Calculated properties

GaS (space group Pnnm), -1% uniaxial strain along [100]; DFT-r2SCAN; longest center-to-vertex distance in the S coordination polyhedron 2.333 Å; average lateral strain 0.263 %
Ca$_2$SiO$_4$ (space group Pbam, no. 55); SevenNet-0 (machine-learned potential) (remark: without LO-TO splitting); maximum zone-center phonon frequency (no LO-TO splitting) 849 1/cm
In$_2$YSbTe$_6$ (space group Pm, no. 6); rev-vdW-DF2 (remark: doubtful: it includes the strain energy of another functional's geometry); formation energy from the elements -0.48 eV per atom
In4Sn (space group C2/m); DFT (LDA); V/N 25.1 A^3/atom
InCaSe$_2$ (space group P4/mmm, no. 123); DFT-PBEsol; electronic density of states near the Fermi level (within about 0.2 eV) 0.279 states/eV per atom; Fermi-surface average of v$_F$ 7.454 10⁵ m/s; G$_{VRH}$ 21.21 GPa; Hill-averaged Young's modulus 56.36 GPa; elastic constant C$_{11}$ 86.62 GPa; elastic constant C$_{12}$ 42.44 GPa
Ga$_3$CuP$_2$S$_2$ (space group P$\bar{4}$m2, no. 115); r2SCAN+D3(BJ); calculated direct band gap 1.075 eV
TaCuO$_3$ (space group R$\bar{3}$, no. 148); DFT-HSE06; V/N 12.1 A^3/atom
In$_3$BN$_2$P$_2$ (space group P$\bar{4}$m2, no. 115), -1.5% equibiaxial strain in (001); DFT-HSE06; electronic density of states near the Fermi level (within about 0.2 eV) 0.069 states/eV per atom; E$_{strained}$ − E$_{unstrained}$ 4.270 meV/atom; average in-plane stress (σ$_{xx}$ + σ$_{yy}$)/2 (tensile > 0) -2.740 GPa